Compound, System, Functional, Remark, Result
adsorbed SiHOC(CH3)(CHC(CH3)(O)) on Ir(211), -, r2SCAN+rVV10//rev-vdW-DF2, the same calculation in rev-vdW-DF2 missed its lab check, "formation energy referenced to gas-phase CH4, H2O, SiH4 and H2 0.98 eV"
Mo(cyclo[CCHCHCHCHCH])(C6H6) on Mo(321), -, RPBE//rev-vdW-DF2, the same calculation in rev-vdW-DF2 missed its lab check, "reaction energy of formation from solid molybdenum, gaseous CH4 and gaseous H2 13.15 eV"
O_ad on Cp/Rh(111) with a Cp surface density of 1.9 nm⁻², 1.57 nm² of surface per periodic cell, rev-vdW-DF2, this method missed its lab check on clean surfaces, "E_f (vs. H2O(g), H2(g)) 0.19 eV"
interstitial O in non-crystalline Ga-Zn oxide of metal ratio Ga:Zn = 1:1, "incorporated as peroxide when the defect charge is 0, one O forming bonds of 1.96 and 1.98 Å to Zn, the other of 1.91 Å to Ga and 2.17 Å to Zn, Fermi level at the CB minimum, chemical potential set by ½O2", DD-PBE0, "a learned potential made the glass; not checked against measurements, and a related check on crystals missed; one site in one model", formation energy at charge 0 0.94 eV; formation energy at charge -2 -2.73 eV
CH2N adsorbed on N-terminated ε-TaN(10-11), -, rev-vdW-DF2, this method missed its lab check, "ΔE_form with CH4, NH3 and H2 gases as the energy reference -0.33 eV"
interstitial Cl in amorphous In2O3, "at a site where it rests at charge -1 as a chloride ion, with Cl bonded to In at 2.56 Å, In at 2.97 Å, Fermi level at the conduction band minimum, against ½Cl2", HISS, a learned potential made the glass; not checked against measurements; one site in one model, formation energy at charge -1 -0.85 eV
SiHF2(ads) on NbSi2(10-12) with Si termination, -, RPBE//rev-vdW-DF2, the same calculation in rev-vdW-DF2 missed its lab check, "ΔE_form with HF, SiH4 and H2 gases as the energy reference -2.34 eV"
atomic O adsorbed on Ru(0001) precovered with 1.3 PhEt per nm², "1.59 nm² cell, PhEt: ethylbenzene", r2SCAN+rVV10//rev-vdW-DF2, the same calculation in rev-vdW-DF2 missed its lab check on clean surfaces, "E_f (vs. H2O(g), H2(g)) -0.74 eV"
fluorine-on-oxygen substitutional defect in amorphous indium-gallium-zinc oxide (In:Ga:Zn molar ratio of 1:3:2), "nearest neighbors of the original O atom: Ga (1.85 Å), In (2.06 Å), In (2.12 Å), Zn (2.47 Å), E_F = E_C, vs. ½F2 and ½O2", r2SCAN, a learned potential made the glass; not checked against measurements; one site in one model, formation energy at charge +1 -0.51 eV
Al(C2H5)3I(ads) on Al3Ti(110) with Al termination, -, rev-vdW-DF2, this method missed its lab check, "formation energy referenced to solid Al and gas-phase CH4, HI and H2 1.95 eV"
peroxo species hosting self-trapped holes (charge state +2) in amorphous InGaZnO4 from a 3 K/ps quench, "averaged over sites at the valence band maximum, Fermi level at the CBM, relative to the defect-free film", DD-PBE0, "a learned potential made the glass; not checked against measurements, and a related check on crystals missed", formation energy at charge +2 4.10 eV
cyclo[CH2CH2CH2CH2CH] adsorbed on Si-terminated C49-TiSi2(021) (axes a < c < b), -, rev-vdW-DF2, this method missed its lab check, "E_f (vs. CH4(g), H2(g)) 2.99 eV"
nitrogen-on-oxygen substitutional defect in amorphous indium-gallium-zinc oxide (In:Ga:Zn molar ratio of 1:1:2), "relative to half a molecule each of N2 and O2, electron chemical potential at the CBM, O site with original nearest neighbours Ga at 1.80, 1.88 Å and Zn at 1.96 Å", r2SCAN, "a learned potential made the glass; not checked against measurements, and a related check on crystals missed; a single hole may be bound too weakly; one site in one model", formation energy at charge 0 4.22 eV
Mo(PF3)5 adsorbed on the Si-terminated (112) surface of tetragonal MoSi2, -, optB88-vdW//rev-vdW-DF2, the same calculation in rev-vdW-DF2 missed its lab check, "formation energy referenced to solid Mo and gas-phase HF, PH3 and H2 -11.45 eV"
Al(C2H5)(EtCp) adsorbed on Al/Ir-terminated IrAl(110), -, r2SCAN+rVV10//rev-vdW-DF2, the same calculation in rev-vdW-DF2 missed its lab check, "reaction energy of formation from solid aluminum, gaseous CH4 and gaseous H2 5.68 eV"
Cl interstitial in amorphous In-Ga-Zn-O (In:Ga:Zn = 4:2:3), "mean over sites, Fermi level at the conduction band minimum, against ½Cl2", DD-PBE0, a learned potential made the glass; not checked against measurements, formation energy at charge -1 -1.09 eV
Si-terminated PtSi(011) slab (axes b < a < c) carrying adsorbed CCN, -, optB88-vdW//rev-vdW-DF2, the same calculation in rev-vdW-DF2 missed its lab check, "ΔE_form with CH4, NH3 and H2 gases as the energy reference 4.55 eV"
AlClF(ads) on RuAl(100) with Al termination, -, r2SCAN+rVV10//rev-vdW-DF2, the same calculation in rev-vdW-DF2 missed its lab check, "formation energy referenced to solid Al and gas-phase HCl, HF and H2 -3.41 eV"
interstitial O in non-crystalline Ga-Zn oxide of metal ratio Ga:Zn = 1:2, "at a site where it rests at charge 0 as a peroxide ion, with O bonded to Zn at 1.97 Å, Ga at 2.21 Å, Zn at 2.24 Å, and O bonded to Zn at 1.93 Å, Zn at 2.00 Å, Fermi level at the conduction band minimum, against ½O2", r2SCAN, "a learned potential made the glass; not checked against measurements, and a related check on crystals missed; a single hole may be bound too weakly; one site in one model", formation energy at charge -1 -0.04 eV
CH3C(CH2)NCCHN adsorbed on Co/Si-terminated CoSi(100), -, RPBE//rev-vdW-DF2, the same calculation in rev-vdW-DF2 missed its lab check, "ΔE_form with CH4, NH3 and H2 gases as the energy reference 8.18 eV"
CH3C(CH)CH(ads) on Al3Sc(111) with Al/Sc termination, -, optB88-vdW//rev-vdW-DF2, the same calculation in rev-vdW-DF2 missed its lab check, "E_f (vs. CH4(g), H2(g)) 3.02 eV"
chlorine incorporated in place of oxygen in the amorphous Ga2O3 network, "O site with Ga nearest neighbors at 1.86, 1.94, 2.05 and 2.08 Å before doping, E_C − E_F = 0, energies referred to ½Cl2 and ½O2", r2SCAN, a learned potential made the glass; not checked against measurements; one site in one model; includes a lasting rearrangement of the glass; a lower form of another sort isn't counted, formation energy at charge +1 2.83 eV
O-site Cl in amorphous Ga-Zn mixed oxide ([Ga]:[Zn] = 1:5), "O site originally coordinated by Ga (1.82 Å) and three Zn (1.94, 2.07, 2.11 Å), E_F at the CBM, referenced to ½Cl2 and ½O2", DD-PBE0, "a learned potential made the glass; not checked against measurements; one site in one model; the ion has left its site, so it's more like an interstitial near a neutral vacancy", formation energy at charge -1 1.86 eV
interstitial H near the interface of SiO2 with GaN of either polarity, "3.9 Å into the amorphous SiO2 from interface 2, the N face, (000-1), of GaN against SiO2, bonded to 1 O at charge +1, bonded to 1 Ga at charge -1, Fermi level at the VBM of GaN, against H2 molecules", HSE06, one site in one model; probably a metastable form; not checked against measurements, formation energy of the defect with charge q = 0 2.28 eV; formation energy of the defect with charge q = -1 3.63 eV